Simulation summary

We ran r2SCAN on B1 Ca2 Co2 Si1 [Immm] ((100) biaxial strain, ε = -2%) and found that its distance from B to its farthest first-shell neighbor is 1.789 Å and its strain along the (100) plane normal is 1.695 %.
We ran PBEsol on Co1 Ru1 Si3 V1 [R3m] ((0001) biaxial strain, ε = +2%) and found that its calculated band gap is 0.0 eV.
We ran PBEsol on ordered BaSe$_{0.25}$S$_{0.5}$Te$_{0.25}$ [Pmmm] (+1% uniaxial deformation along [001]) and found that its ε$_s$ is 19.
When Ga1 Hf2 Mn3 [R$\bar{3}$m] ((0001) biaxial strain, ε = +1%) is calculated with HSE06, the frequency of the lowest Γ-point optical mode (negative values denote imaginary frequencies) is 111.0 cm^-1.
We ran PBEsol on Mg2 O4 V1 [C2/m] (remark: without LO-TO splitting) and found that its highest optical phonon frequency at Γ is 734 cm^-1.
When Fe1 Ru1 Sc2 [P4/mmm] is calculated with r2SCAN (remark: doubtful; without LO-TO splitting), the highest optical phonon frequency at Γ is 309 cm^-1.
We ran PET-OMat-S (machine-learned potential) on Ga1 Ge1 O3 [P$\bar{3}$1m] and found that its elastic modulus C$_{44}$ is 25.51 GPa, its Poisson's ratio (Hill) is 0.310, its aggregate compressional wave velocity V$_P$ is 6.044 km/s, its v$_t$ (polycrystal) is 3.172 km/s and its Debye characteristic temperature from elastic data is 447.9 K.
When NiZn2Al6 [P-62m] is calculated with PBEsol (remark: without LO-TO splitting), the highest optical phonon frequency at Γ is 322 cm^-1.
We ran LDA on Al1 C1 Sc2 Zr1 [P4/mmm] and found that its V/N is 17 Å3/atom.
When Cl6 Li1 Rb2 Sb1 [Fm$\bar{3}$m] is calculated with PBEsol, the calculated band gap is 2.8 eV.
When In1 N1 Ti3 [Pm$\bar{3}$m] is calculated with r2SCAN, the formation enthalpy is -1.0 eV/atom.
We ran rMS-RPBEl on MgCu4In [F-43m] (on the lattice of YCu4In) and found that its density of states within about 0.2 eV of the Fermi energy is 0.473 states/eV per atom.